Computed values

TaCrGaC (P63mc)
functional: DFT-r2SCAN
absolute local spin moment on Cr including SOC: 1.97 μB

potassium auride oxide (Pm-3m)
functional: r²SCAN+rVV10 shifted to the HSE06 gap
α_direct at λ = 589 nm: 7.9 per μm
maximum theoretical PV efficiency for a 0.5-micrometer-thick absorber (direct absorption only): 29.8 %

FeCoCuGe2 (Pmma)
functional: DFT-r2SCAN
shortest Fe–Ge distance: 2.37 Å
shortest Co–Ge distance: 2.41 Å
Cu–Cu nearest-neighbor distance: 2.46 Å

HoFe2Ge2 (I4/mmm)
functional: DFT-r2SCAN
interband part of Im ε(ω) at a photon energy of 0.5 eV: 28
interband part of Im ε(ω) at a photon energy of 0.75 eV: 27
interband part of Im ε(ω) at a photon energy of 1 eV: 28
interband part of Im ε(ω) at a photon energy of 1.25 eV: 25
interband part of Im ε(ω) at a photon energy of 1.5 eV: 24
interband part of Im ε(ω) at a photon energy of 2 eV: 15

cryolite-type sodium hexafluorochromate(III)
functional: r²SCAN+U
bulk modulus K: 54 GPa

CsFeP2S7 (C2)
functional: r²SCAN+rVV10
largest local spin moment inside an integration sphere: 3.78 μB

Ti2Ni3Si (P63/mmc)
functional: DFT-r2SCAN
Ni NQCC (absolute value): 0.775 MHz
frequency of the uppermost Ni NQR line: 0.396 MHz
principal EFG component V_zz at the Si site: -1.46 ×10²¹ V/m²
Si-site field-gradient asymmetry parameter: 0.00

CaAg2F8 (P4/mcc)
functional: r²SCAN shifted to the HSE06 gap
optical absorption edge at 1 μm⁻¹ (direct transitions only): 3.86 eV
computed absorption threshold measured from the band-gap energy: 0.44 eV
optical absorption edge at 10 μm⁻¹ (direct transitions only): 4.80 eV
α_direct at λ = 589 nm: 0.00 per μm
maximum theoretical PV efficiency for a 0.5-micrometer-thick absorber (direct absorption only): 0.2 %

BaRhIrGa2 (P4/nmm)
functional: DFT-r2SCAN
CIELAB lightness L*: 79
a* (CIELAB colour): -1
b* value: -2
C*_ab: 2

BaSnSb (P-6m2)
functional: r²SCAN+rVV10
DOS at E_F with SOC: 0.45 per eV per atom

Mg14TiCu (P-6m2)
functional: DFT-r2SCAN
net magnetization: 0.0 μ_B/atom

Ba3CaP2N6 (P-3m1)
functional: r²SCAN+SOC
valence-band spin splitting: 0.00 meV
valence-band linear Rashba/Dresselhaus spin-splitting coefficient: 0.00 eV Å
spin-orbit-induced spin splitting in the conduction band: 0.00 meV
k-linear conduction-band spin-splitting coefficient: 0.00 eV Å